Calculated properties

## Nb2CN (R-3m), under biaxial strain of -0.75% in the (0001) plane
SevenNet-l3i5 (machine-learned potential) results
volume: 11.2 Å³/atom

## W2SeTe3 (P3m1), under biaxial strain of -1.6% in the (0001) plane
rev-vdW-DF2 results
volume: 23.7 Å³/atom